Simulation summary

At the HSE06 hybrid DFT level, the (010) BiCuPtS₃ surface [#19] (BiCuPtS₃-terminated, with BiCuPtS₃ beneath, from the bulk band edges) shows a valence band maximum below the vacuum level of 5.69 eV.

According to r2SCAN with HSE06 band edges, Cl on O's site in Bi2Ti2O7 [C2/m] (site 8j at 0.23 0.33 0.74) (remark: further charges may be stable) has a zero-phonon line energy E_ZPL for capture of a hole by the defect with charge 0 of 3.00 eV, an E_rel (h⁺ capture at q = 0) of 0.80 eV, an average vibrational quantum for hole capture by a center of charge 0 of 81 meV, a HR factor S, lower limit (h⁺ capture, charge state 0) of 9.9, a classical barrier ΔEb for non-radiative hole capture in the 0 charge state of 1.49 eV and a luminescence peak if a centre of charge 0 captures a hole radiatively of 2.19 eV.